{"compound": "gas-phase proton-transfer reaction SnClF + HF → SnF2 + HCl", "method": "transition-state theory with Eckart tunneling on r2SCAN-D4//ωB97X-D3(BJ)", "remark": "the same calculation in ωB97M-V missed its lab check on rates; overstated, as the saddle lies below the reactants", "log₁₀[k∞(100 °C)/(cm³ molec⁻¹ s⁻¹)]": -11.8, "log₁₀[k∞(200 °C)/(cm³ molec⁻¹ s⁻¹)]": -11.4, "log₁₀[k∞(300 °C)/(cm³ molec⁻¹ s⁻¹)]": -11.3, "log₁₀[k∞(400 °C)/(cm³ molec⁻¹ s⁻¹)]": -11.4}
{"compound": "intermediate of H2O2-mediated oxidation of the Ge–Si bond of GeH2(SiH3)–SiH3, a cluster model of SiGe, in water", "system": "1 further explicit water, etchant at 1 mol/L, multistep oxidation; at this point: with the bond whole", "method": "ωB97M-V/SMD//B3LYP-D4", "WBI of the Ge–Si bond to the leaving group": 0.95, "IAO charge on the central Ge atom [e]": 0.02, "IAO-derived partial atomic charge on the Si being displaced [e]": 0.56}
{"compound": "Cu diffusion along the coincidence interface of Ru(0001) with bcc Ta(110)", "system": "heterointerface cell of 6:5 surface cells at 19.5°, Ta lattice strained to fit by 0.2% and -1.8%", "method": "r²SCAN", "remark": "this method missed its lab check; an idealized interface; metastable, as the host can rebuild around the defect; may depend on the cell's width", "minimum activation energy over directions, referenced to bulk diffusion [eV]": -1.15, "effective boundary activation energy with segregation, Qgb + E_seg, minus the bulk activation energy (lowest-Q direction) [eV]": -1.66}
{"compound": "pristine Ta(110)", "system": "ordered monolayer of the phosphonic acid C11H26NO3P (R-PO(OH)2 → RPO3H* + ½ H2, R = 11-aminoundecyl), 3.72 molecules/nm², 2 per cell", "method": "BEEF-vdW on rev-vdW-DF2 geometries", "remark": "not checked against measurements", "energy of reaction per attached molecule starting from the unfunctionalised substrate and the gas (negative if downhill) [eV]": -3.46, "work function Φ of the uncoated substrate [eV]": 5.00}
{"compound": "amorphous phase of InGaZnO4 (270 K/ps quench)", "system": "O atom (neighbours Ga at 1.91 Å (which has 5 O), Ga at 1.91 Å (5 O), In at 2.20 Å (5 O); 3.59 Å from the defect) at an O vacancy with one H 3.6 Å away (charge -1; as H on metal; the missing O was bonded to 2 In and 1 Ga; the metals nearest to the vacant site are Zn at 1.5 Å, In at 1.9 Å, Zn at 2.1 Å, Zn at 2.6 Å and Ga at 3.0 Å)", "method": "r²SCAN", "remark": "such values missed their lab check; a learned potential made the glass; metals trap two of the electrons, and in HSE06 such forms are almost never as stable as charge +1; includes a lasting rearrangement of the glass", "C_Q (e²qQ/h) of ¹⁷O [MHz]": 3.28, "quadrupole asymmetry parameter η": 0.73}
{"compound": "amorphous Ga-Zn oxide (Ga:Zn = 1:5)", "system": "O atom (neighbours Ga at 1.84 Å (which has 4 O), Zn at 1.91 Å (3 O), Zn at 1.99 Å (4 O); 3.03 Å from the defect) at an O vacancy (charge +2; the missing O was bonded to 1 Ga and 3 Zn; nearest metals Zn at 2.3 Å, Zn at 2.4 Å, Zn at 2.5 Å, Ga at 3.1 Å and Zn at 3.4 Å)", "method": "r2SCAN ΔSCF", "remark": "not checked against measurements; a learned potential made the glass; includes a lasting rearrangement of the glass; without the cell's charged background, about 0.2 eV higher per unit of positive charge", "oxygen 1s core-level binding energy minus its mean value in the film without defects [eV]": 0.48}
{"compound": "interstitial Ru in amorphous As2Se3", "system": "net charge +2, Fermi energy at midgap, cell average over ground-state sites", "method": "r²SCAN", "remark": "not checked against measurements; a learned potential made the glass; the guest binds to a flaw of the glass in some cells", "solution energy with bulk ruthenium as the reference state [eV]": 0.66, "dissolution energy with respect to a free Ru atom [eV]": -5.61}
{"compound": "β-Si3N4(10-10) with 4.5 NH2/nm² and 4.5 NH/nm²", "system": "band of the scissor of NH2 bonded to Si (2 modes per cell) at the reacting site before the step N-H* + SiMe3(NMe2) → N-SiMe3* + HNMe2, supercell cross-section 1.3 nm²", "method": "GGA-PBEsol", "remark": "such values missed their lab check in r2SCAN+rVV10", "intensity-weighted average harmonic wavenumber [cm⁻¹]": 1520}
{"compound": "selenium-doped c-BN (F-43m) (Se on 1.56% of N sites, 1.3×10²¹ Se atoms per cm³)", "system": "regularly spaced neutral dopants, constrained to the pristine r2SCAN cell", "method": "r²SCAN", "remark": "not checked against measurements", "mean linear eigenstrain of the cell [%]": 0.605, "linear lattice dilation per unit dopant density [Å3]": 4.55, "computed strain-only band gap change ΔEg on doping [eV]": -0.024}
{"compound": "ordered Hf0.5Zr0.5O2", "space_group": "Pc", "system": "Va_O–Ga_Hf, O site, 2 Hf + 1 Zr neighbours at a mean 2.11 Å, net moment 1 μB at charge +2 and 0 μB at charge +1", "method": "HISS", "remark": "such values missed their lab check", "emission FWHM at 0 K for electron capture in charge state +2 [eV]": 0.57}
{"compound": "indium gallium oxide (amorphous, 1 In per 1 Ga)", "system": "Ga atom (bonded to 4 O at 1.80 to 1.85 Å), pristine structure from quench run 6", "method": "LAK on r2SCAN geometries", "remark": "such values missed their lab check; a learned potential made the glass; the sign means little, as η is near 1", "C_Q (e²qQ/h) of ⁷¹Ga [MHz]": 10.2}
{"compound": "the reaction Ni(CH3CH(CH2)NCHCHNCH(CH3)CH3)* → Ni* + CH3CH(CH2)NCHCHNCH(CH3)CH3* on Al-terminated NiAl(100)", "method": "harmonic transition-state theory on r2SCAN+rVV10//rev-vdW-DF2", "remark": "the same calculation in rev-vdW-DF2 missed its lab check on barriers", "log₁₀ of the forward rate constant kf (s⁻¹) at 200 °C": 0.7, "log₁₀ of the forward rate constant kf (s⁻¹) at 300 °C": 2.8, "log₁₀ of the forward rate constant kf (s⁻¹) at 400 °C": 4.3, "common logarithm of the rate constant of the back reaction in s⁻¹ per site, at 300 °C and unit coverages": 1.9}
{"compound": "gold", "space_group": "Fm-3m", "system": "boron hopping between interstitial positions, p(B2H6) = p(H2) = 1 bar, assuming a dilute solution and no compound formation", "method": "r2SCAN + harmonic transition-state theory", "remark": "this method missed its lab check on diffusivities", "log₁₀ of the permeability Φ (atoms m⁻¹ s⁻¹) at 100 °C": -5.1, "log₁₀ of the permeability Φ (atoms m⁻¹ s⁻¹) at 400 °C": 9.7, "log₁₀ of the permeability Φ (atoms m⁻¹ s⁻¹) at 800 °C": 16.7}
{"compound": "otherwise clean Ge(001)-2×1", "system": "reaction AlCl2* → AlCl* + Cl* (decomposition of an adsorbed fragment; the group's Cl moves to a surface Ge atom that is bonded to its site, and its Al atom bonds to a surface Ge atom that is two bonds from its site) at neighbouring atoms of two dimers in one row (Ge-AlCl2 and Ge-Cl), 2.56 nm² cell", "method": "HSE06-D3(BJ)//r2SCAN+rVV10", "remark": "not checked against measurements; a state with two lone dangling bonds may have a lower, spin-polarized form; the surface rearranged as it relaxed", "ΔrE [eV]": 0.97}
{"compound": "reaction Ru(tmm)(CO)2* → Ru(CO)2* + tmm* on Al/Ru-terminated RuAl(110)", "system": "tmm: trimethylenemethane", "method": "optB88-vdW//rev-vdW-DF2", "remark": "the same calculation in rev-vdW-DF2 missed its lab check", "barrier height from the adsorbed reactant to the transition state [eV]": 0.46}
{"compound": "Si(110) with adsorbed H covering the rest of the surface", "system": "band of the bend of SiH bonded to three Si (4 modes per cell) beside the reacting site before the step SiH2Cl2(g) → SiHCl2* + H* (at two bonded surface atoms (bare Si and bare Si)), supercell cross-section 1.3 nm²", "method": "GGA-PBEsol", "remark": "not checked against measurements", "infrared band strength per cell for out-of-plane polarisation [km/mol]": 1.8}